missing O atom near the interface of amorphous HfO2 with amorphous In3GaZn2O8, 2.0 Å into the amorphous In3GaZn2O8 from interface 2, total charge 0, reaction: the O vacancy + H2 → 2 H on its cations | r2SCAN+rVV10 + transition-state theory with a kT/h prefactor (remark: one path at one site in one model; only one step of a longer route, starting from an intermediate; not checked against measurements) | log10 of the zero-point-corrected forward rate per second (at 125 °C): 6.1 | log10 of the zero-point-corrected forward rate per second (at 400 °C): 9.1 | log10 of the zero-point-corrected reverse rate per second (at 125 °C): 4.1 | log10 of the zero-point-corrected reverse rate per second (at 400 °C): 7.9
near-interface Ge dangling bond with three Ge back-bonds at GeO2/Ge(110), 0.9 Å into the Ge from interface 1, total charge 0, reaction: Ge• + H2 → Ge-H + H | r2SCAN + transition-state theory with a kT/h prefactor (remark: one path at one site in one model; the released atom ends up bonded, not free; may include a change elsewhere in the stack; not checked against measurements) | log10 of the zero-point-corrected forward rate per second (at 125 °C): 4.2 | log10 of the zero-point-corrected forward rate per second (at 400 °C): 8.0 | log10 of the zero-point-corrected reverse rate per second (at 125 °C): 6.1 | log10 of the zero-point-corrected reverse rate per second (at 400 °C): 9.1